DFT results

| Formula | Symmetry | Theory | E_f [eV/atom] |
|---|---|---|---|
| L21 TbPd₂Sn | - | r²SCAN | -0.90 |
| CsPSeS2 | Immm | r2SCAN+rVV10 | -0.79 |
| Ti₄Sb₂AsP | No. 164 | r²SCAN | -0.93 |
| CoGeAsO₆ | No. 15 | r2SCAN+U | -1.45 |
| AcO(NO₃) | No. 59 | r²SCAN | -1.81 |
| La₅CoBi₂ | No. 55 | r2SCAN+rVV10 | -0.72 |
| Lu₃B₅O₁₂ | No. 53 | r²SCAN | -3.15 |
| CaLa₂Bi₃ | No. 71 | r2SCAN+rVV10 | -1.10 |
| Ba₂₀RhRu₁₁O₄₈ | No. 6 | r²SCAN | -2.22 |
| NaAuO2 | Cmcm | r²SCAN | -0.85 |
| Ce₂NiGa₁₂ | No. 125 | r²SCAN | -0.45 |
| SrAsSe₃ | No. 14 | r2SCAN+rVV10 | -1.02 |
| BaCa5Te6 | C2/m | r2SCAN+rVV10 | -1.93 |
| Mg₈RhZn₂ | No. 12 | r²SCAN | -0.15 |
| Mg₃IO₆ | No. 148 | r²SCAN | -1.90 |
| Ba₂Au₅Ge | No. 44 | r²SCAN | -0.59 |
| Y₂Mg₃Ga₄ | No. 64 | r²SCAN | -0.40 |
| IrCuZn₂ | No. 59 | r²SCAN | -0.21 |
| BaRh2SnGe | I4mm | r²SCAN | -0.74 |
| HfRhSn | No. 190 | r²SCAN | -0.77 |
| RbCrS₂ | No. 166 | r²SCAN | -1.22 |
| ScHfCu₂Al₄ | No. 38 | r²SCAN | -0.42 |
| CuZn(SeO₃)₂ | No. 14 | r2SCAN+U | -1.04 |
| Zn₂InGa₆ | No. 12 | r²SCAN | 0.10 |